* HfZr<sub>2</sub>Co<sub>2</sub>Pd<sub>2</sub>As<sub>4</sub> [Pm]: DFT-r2SCAN states at Fermi level with spin-orbit coupling 0.33 per eV per atom
* RbI<sub>2</sub>Br<sub>4</sub> [Fddd]: r2SCAN+rVV10 states at Fermi level with spin-orbit coupling 0.55 per eV per atom
* Sr<sub>2</sub>Cu<sub>4</sub>BiAs<sub>3</sub> [P-4m2]: DFT-r2SCAN states at Fermi level with spin-orbit coupling 0.26 per eV per atom
* Ti3Sn [Pm-3n]: DFT-r2SCAN states at Fermi level with spin-orbit coupling 0.61 per eV per atom
* Sc<sub>3</sub>Mg<sub>3</sub>PdPt<sub>2</sub> [P-62m]: DFT-r2SCAN states at Fermi level with spin-orbit coupling 0.85 per eV per atom
* TaMoC [C2/m]: DFT-r2SCAN states at Fermi level with spin-orbit coupling 0.37 per eV per atom
* La<sub>3</sub>Au<sub>2</sub>Sn<sub>4</sub> [C2/m]: DFT-r2SCAN states at Fermi level with spin-orbit coupling 0.52 per eV per atom
* cubic Laves phase ThRu<sub>2</sub>: DFT-r2SCAN states at Fermi level with spin-orbit coupling 1.09 per eV per atom
* Ca<sub>2</sub>MnIr<sub>3</sub> [R-3m]: DFT-r2SCAN states at Fermi level with spin-orbit coupling 0.74 per eV per atom, cohesive energy with spin-orbit coupling 4.93 eV/atom
* La2PdCu3Sb4 [P-4m2]: DFT-r2SCAN states at Fermi level with spin-orbit coupling 0.21 per eV per atom
* AuSe [C2/c]: DFT-r2SCAN states at Fermi level with spin-orbit coupling 0.26 per eV per atom
* Ru2Pt3 [R-3m]: DFT-r2SCAN states at Fermi level with spin-orbit coupling 1.02 per eV per atom, cohesive energy with spin-orbit coupling 5.53 eV/atom